First-principles data

Within r2SCAN+rVV10, SiH<sub>2</sub>/Ru(0001), clean surface (not dissociated, surface concentration 0.99E14 cm-2) (remark: partly dissociated, with a bond stretched by over 18%; at best metastable, as a reacted form is lower in r2SCAN+rVV10) is found to have a net Bader charge on the adsorbate of 0.32 e and a work function change on adsorption of -0.17 eV.
Within rev-vdW-DF2 on r2SCAN+rVV10 geometries, the reaction In-O + H2O → In-OH + H-O of one molecule with one In-O bond in glassy In<sub>2</sub>O<sub>3</sub> (one bond chosen for a low-lying TS, d(In–O) = 2.02 Å, ∠In–O–In = 98° and 138° from this bond, 6 O on the attacked In, 3 In on the leaving O) (remark: the same calculation in r2SCAN+rVV10 missed its lab check on reaction energies; a learned potential made the glass; other bonds change too; the search is unsure in glasses with a metal; the attacked bond doesn't fully break) is found to have a reaction energy (from the free gas and the empty glass, negative if favourable) of -0.27 eV.
Within rev-vdW-DF2, Ta(CH<sub>3</sub>)<sub>2</sub>NCl<sub>2</sub>* + H* → Ta(CH<sub>3</sub>)NCl<sub>2</sub>* + CH<sub>4</sub>* on the N-terminated ε-TaN(10-11) surface (remark: a lower path, on which other bonds change too, may exist; a much lower path may exist) is found to have a Ta-C distance in the transition state (breaking bond) of 2.35 Å, a C-H distance in the transition state (forming bond) of 1.55 Å, a magnitude of the transition state's imaginary frequency (rigid slab) of 593 cm-1, a net Bader charge on the adsorbate in the transition state of -1.08 e and a zero-point correction to the forward barrier of 0.00 eV.
Y-substituted wurtzite Al<sub>0.67</sub>Sc<sub>0.33</sub>N (8.33% cation-site substitution) ((0001) film, +3% epitaxial strain, one Al<sub>28</sub>Sc<sub>16</sub>Y<sub>4</sub>N<sub>48</sub> SQS supercell, single-domain state) was studied in LDA (remark: not checked against measurements), where its elastic constant C11 equals 265 GPa, its elastic constant C12 equals 154 GPa, its elastic constant C13 equals 142 GPa, its elastic constant C33 equals 108 GPa and its elastic constant C44 equals 123 GPa.
the wet-etch step in which aqueous F⁻ breaks the Ge-Si bond of the SiGe cluster model Ge(SiH<sub>3</sub>)<sub>2</sub>F-SiH<sub>3</sub> (with 3 extra water molecules treated explicitly, 1 mol L⁻¹ etchant, direct pathway involving no adduct) was studied in ωB97M-V/SMD//B3LYP-D4 (remark: this method missed its lab check; ωB97M-V's barriers for Ge and SiGe are far above those from measured etch rates), where its gas-phase electronic part of the Gibbs energy barrier at 25 °C equals 16.3 kJ/mol, its continuum solvation part of the Gibbs energy barrier at 25 °C equals 77.0 kJ/mol, its zero-point part of the Gibbs energy barrier at 25 °C equals -5.5 kJ/mol, its thermal enthalpy part of the Gibbs energy barrier at 25 °C equals -1.8 kJ/mol and its entropic (-TΔS) part of the Gibbs energy barrier at 25 °C equals 60.2 kJ/mol.
Within r2SCAN+rVV10, wurtzite GaN with Hf on 6.25% of the cation sites and compensating vacancies on 2.08% of the cation sites (stress-free, one quasi-random Ga44Hf3N48 cell, single domain) (remark: not checked against measurements) is found to have a piezoelectric constant e33 of 0.93 C/m², a piezoelectric constant e31 of -0.40 C/m², a piezoelectric constant e15 of -0.30 C/m² and a piezoelectric constant e31,f of a clamped film of -0.66 C/m².
gaseous (CF3)2CO⁺ (doublet, cation of: hexafluoroacetone) was studied in ωB97X-D3(BJ), where its C-F bond length equals 1.299 Å, its shortest C-C bond length equals 1.716 Å, its longest C-C bond length equals 1.721 Å and its C-O bond length equals 1.152 Å.
Within HSE06 ΔSCF, a Hf atom (bonded to 6 O at 1.99 to 2.25 Å; 5.1 Å into the amorphous HfO2 from the interface) in a stack of a-HfO<sub>2</sub>/a-Al<sub>2</sub>O<sub>3</sub> stack (remark: atoms' shifts narrowly missed their lab check; one small model of the interface; the frozen core made Hf's shifts 21% too large in test molecules) is found to have a core-level Hf 4f binding-energy shift (relative to the mean line inside the amorphous HfO2) of 0.22 eV.
low-density a-InGaZnO<sub>4</sub> (5.53 g/cm³) with interstitial O (at a site where it rests at charge 0 as a peroxide ion, with O bonded to Zn at 1.98 Å, In at 2.17 Å, and O bonded to Ga at 1.99 Å, Zn at 2.05 Å, In at 2.57 Å, Fermi level at the conduction band minimum, against ½O2) was studied in HSE06 (remark: a learned potential made the glass; not checked against measurements, and a related check on crystals missed; one site in one model), where its formation energy (charge 0) equals 1.01 eV and its formation energy (charge -2) equals -0.75 eV.
Within rev-vdW-DF2, the band of the Ru-C stretch of CH bonded to two C and Ru (the higher in wavenumber of 2 such; one mode per cell) at the reacting site after the step Si-H* + RuCp2 → Si-Ru(C5H5)* + CpH on Si(100)-(2×1), with one H on each dimer atom (1.2 nm² cell) (remark: the product may have lower forms) is found to have a harmonic wavenumber of 413 cm-1.
Within ωB97M-V without VV10//ωB97X-D3(BJ), gaseous Re(O)H (name: hydridooxorhenium) (remark: not checked against measurements; a ground state's spin is unsure) is found to have a mean static electronic polarizability of 7.79 Å³.
Within LAK + Landauer transport, the O-decorated Σ3(111)/[1-10] coherent twin GB in fcc-Cu (solute in interstitial positions, 3.01 per nm² of boundary area) (remark: the same calculation in r2SCAN missed its lab check on pure metals' clean boundaries) is found to have a specific resistance added to the clean boundary's of 0.406 fΩ m², a specific resistance of 0.433 fΩ m², a mean electron reflection probability of 32.6 % and a Landauer conductance per area of 0.7513 ×10¹⁵ S/m².
the decomposition of chemisorbed or physisorbed SiHCl<sub>3</sub> to surface-bound SiCl<sub>3</sub> and H on Co/Si-terminated CoSi(100) was studied in rev-vdW-DF2 (remark: it probably has a faster way to split; an earlier saddle may be higher; further bonds break past the saddle), where its Si-H distance in the transition state (breaking bond) equals 2.49 Å, its magnitude of the transition state's imaginary frequency (rigid slab) equals 29 cm-1, its net Bader charge on the adsorbate in the transition state equals -0.68 e and its zero-point correction to the forward barrier equals -0.07 eV.
Within PW6B95-D3(BJ)//ωB97X-D3(BJ), the gas-phase ligand exchange HfI4 + SiH3N(CH3)2 → Hf(N(CH3)2)I3 + SiH3I (remark: not checked against measurements) is found to have an activation enthalpy at 298 K (from separated reactants, singlet path) of 25.2 kJ/mol.
Within rev-vdW-DF2, TaI<sub>2</sub> on Al-terminated Al<sub>3</sub>Ta(110) is found to have a shortest bond from adsorbate Ta to surface Ta of 2.67 Å, a shortest bond from adsorbate Ta to surface Al of 2.81 Å and a Ta-I bond length within the adsorbate of 2.74 Å.
Within r2SCAN, an O atom (bonded to 1 In, 1 Ga and 2 Zn; 3.76 Å from the defect) at an O vacancy holding two H (charge +2; as one H on metal and a hydroxyl; the missing O was bonded to 1 In and 3 Zn; nearest metals Zn at 1.7 Å, Zn at 2.2 Å, Zn at 2.2 Å, In at 2.5 Å and Zn at 3.0 Å) in amorphous phase of In-Ga-Zn-O with 2:1:3 cation stoichiometry (remark: not checked against measurements; a learned potential made the glass; without the cell's charged background, about 0.2 eV higher per unit of positive charge; with the core hole its sign may differ) is found to have an initial-state O 1s binding-energy shift (relative to its element's mean in the defect-free film) of 0.77 eV and an initial-state O 1s binding-energy shift (relative to the same atom without the defect) of 0.45 eV.
Within HISS + one-dimensional multiphonon theory with HSE06 coupling, the point defect Na<sub>Ga</sub> in wurtzite gallium nitride (total magnetic moment 1 μB for q = -1 and 0 μB for q = -2) (remark: from an extrapolated curve; other routes probably dominate; such values missed their lab check badly, and real capture can be far faster) is found to have a direct multiphonon capture cross-section at 300 K (hole capture at charge -2) of 3.6e-16 cm².
Within HSE06+D3(BJ)//r2SCAN+rVV10, Ni6 cluster adsorbed on clean MgO(100) (not reacted with the substrate) (remark: the same calculation in r2SCAN+rVV10 missed its lab check; the flat form isn't level) is found to have an energy of the heaped or upright form less the flat-lying form of -0.30 eV.
LiNbO<sub>3</sub> (lithium niobate) (space group R3c) (LiNbO<sub>3</sub>-type, uniaxial compression along [0001], other stress components relaxed) was studied in r2SCAN, where its transverse strain (perpendicular to the load and to [2-1-10], at 12% compressive strain) equals 3.6 %, its transverse strain (perpendicular to the load and to [2-1-10], at 14% compressive strain) equals 4.1 % and its transverse strain (perpendicular to the load and to [2-1-10], at 16% compressive strain) equals 4.5 %.
Within HSE06, In on Ga's site in free-standing monolayer GaS (remark: the defect holds the carrier little better than the perfect sheet does; such values missed their lab check) is found to have a transition level above valence band (+2/+1) of -0.72 eV, a transition level below conduction band (+2/+1) of 3.95 eV, a transition level relative to the vacuum level (+2/+1) of -7.49 eV, a transition level above valence band (+1/0) of -0.29 eV, a transition level below conduction band (+1/0) of 3.53 eV and a transition level relative to the vacuum level (+1/0) of -7.07 eV.
Al(CH<sub>3</sub>)F adsorbed on the Mo(111) surface was studied in RPBE//rev-vdW-DF2 (remark: the same calculation in rev-vdW-DF2 missed its lab check; some starts fell apart, so it may be short-lived), where its formation energy (against Al(s), CH4(g), HF(g) and H2(g)) equals -2.25 eV.
Within r2SCAN+rVV10, RuCpEt(CO)2 adsorbed on 4H-SiC(0001), with one OH on each top Si atom (not dissociated, surface concentration 1.02E14 cm-2) (remark: an idealized termination) is found to have a shortest hydrogen bond (O-H···O, from the surface's H to the acceptor) of 2.24 Å.
the reaction Ti(N(CH3)2)2* → Ti(CH3NCH2)(N(CH3)2)* + H* on Al-terminated Al3Ti(110) was studied in optB88-vdW//rev-vdW-DF2 (remark: the same calculation in rev-vdW-DF2 missed its lab check; the barrier may be too low, as DFT didn't follow the whole path), where its activation barrier from the adsorbed reactant equals 0.50 eV.
Within binary-encounter-Bethe (BEB) theory on Hartree-Fock orbitals with an ωB97M-V threshold, gaseous SiF3(acac) (name: (acetylacetonato)trifluorosilane) (remark: not checked against measurements) is found to have an electron-impact ionization rate coefficient (Maxwellian electrons, kT = 2 eV) of 1.4e-16 m³/s, an electron-impact ionization rate coefficient (Maxwellian electrons, kT = 3 eV) of 1.4e-15 m³/s, an electron-impact ionization rate coefficient (Maxwellian electrons, kT = 5 eV) of 1.2e-14 m³/s and an electron-impact ionization rate coefficient (Maxwellian electrons, kT = 10 eV) of 8.1e-14 m³/s.